Computed values

beta-cristobalite SiO<sub>2</sub> (space group I-42d, No. 122), pressurized to 2.5 GPa by PBE => change in volume -9.084 %
Ga1 S4 V1 (space group Cmmm, No. 65), pressurized to 7.5 GPa by PBEsol => change in volume -6.920 %
Ge1 Si5 (space group P3m1, No. 156), pressurized to 3 GPa by PBE => change in volume -3.254 %
W4N3 (space group I4/mmm), at 2 GPa by r2SCAN => change in volume -0.569 %
ordered Hf<sub>0.2</sub>Ti<sub>0.8</sub>Se<sub>2</sub> (space group P-3m1, No. 164), pressurized to 1.5 GPa by PBE+D3(BJ) => change in volume -3.200 %
Ga1 O6 Ta1 Ti1 (space group P4<sub>2</sub>nm, No. 102), pressurized to 7.5 GPa by PBE => change in volume -3.351 %
NbSnS2 (space group P63/mmc), at 4.5 GPa by r2SCAN => change in volume -4.886 %
TaPtGe (space group P4/nmm), at 2 GPa by r2SCAN => change in volume -1.222 %
Pb4Nb2O9 (space group P-3m1), at 8 GPa by r2SCAN => change in volume -7.304 %
rutile IrO<sub>2</sub>, pressurized to 8 GPa by PBEsol => change in volume -2.542 %
GaAlBN3 (space group P3m1), at 3 GPa by r2SCAN => change in volume -1.259 %
Nb2Ta3Ru3 (space group R-3m), at 12 GPa by PBE => change in volume -5.109 %
As2 In4 N1 P1 (space group P-42m, No. 111), pressurized to 2 GPa by PBEsol => change in volume -2.606 %
TiZrN2 (space group P4/mmm), at 8 GPa by PBE => change in volume -2.901 %
La1 O3 Sc1 (space group I4/mcm, No. 140), pressurized to 5 GPa by PBEsol => change in volume -2.791 %
ordered Ga<sub>0.5</sub>Al<sub>0.5</sub>P (space group P3m1, No. 156), pressurized to 0.5 GPa by PBEsol => change in volume -0.561 %
dolomite-type CaB<sub>2</sub>SnO<sub>6</sub>, pressurized to 3 GPa by PBEsol => change in volume -2.381 %
Li2 O6 Ti1 W1 (space group R3, No. 146), pressurized to 6 GPa by PBEsol => change in volume -5.704 %
lonsdaleite (C) (space group P6<sub>3</sub>/mmc, No. 194), pressurized to 6 GPa by PBEsol => change in volume -1.290 %
Li1 Ni1 O1 S1 (space group R3m, No. 160), pressurized to 8 GPa by PBEsol => change in volume -7.916 %
Ga2 S2 Te1 (space group I4<sub>1</sub>md, No. 109), pressurized to 2 GPa by PBEsol => change in volume -6.257 %
Ge2 Lu2 O5 (space group P-3m1, No. 164), pressurized to 2 GPa by PBE => change in volume -7.153 %
Al3 In3 N4 P2 (space group P3m1, No. 156), pressurized to 3 GPa by r2SCAN => change in volume -2.344 %
Cd1 Fe1 Mg2 O4 (space group P4/mmm, No. 123), pressurized to 7.5 GPa by PBEsol => change in volume -5.900 %
YAlO3 (space group R32), at 8 GPa by PBEsol => change in volume -4.064 %
ordered NiS<sub>0.5</sub>Se<sub>0.5</sub> (space group P-6m2, No. 187), pressurized to 3 GPa by PBEsol => change in volume -1.922 %
layered perovskite Na<sub>2</sub>La<sub>2</sub>Ti<sub>3</sub>O<sub>10</sub>, pressurized to 2 GPa by PBEsol => change in volume -1.471 %
BCT-ZnO, pressurized to 4.5 GPa by PBEsol => change in volume -3.246 %
S6 Sn2 V1 (space group P-3m1, No. 164), pressurized to 1 GPa by rev-vdW-DF2 => change in volume -2.929 %
Co1 Ga5 Y1 (space group P4/mmm, No. 123), pressurized to 1.5 GPa by PBE => change in volume -1.674 %
SnZnO2 (space group P4mm), at 1.5 GPa by r²SCAN+rVV10 => change in volume -5.502 %
Al1 Bi2 Fe1 O6 (space group P4/mmm, No. 123), pressurized to 1.5 GPa by PBEsol => change in volume -0.749 %